r²SCAN gives AgBiS2 [C2/m] a magnetic moment per atom of 0.0 μB/atom.
PBEsol predicts that rhombohedral Li2ThC3N6 [R32] has a magnetic moment per atom of 0.0 μB/atom.
r2SCAN+rVV10 gives tetragonal Mg2SbI [I-42d] a magnetic moment per atom of 0.0 μB/atom.
r2SCAN+rVV10 gives rhombohedral bismuth trifluoride (BiF3) [R-3] a magnetic moment per atom of 0.0 μB/atom.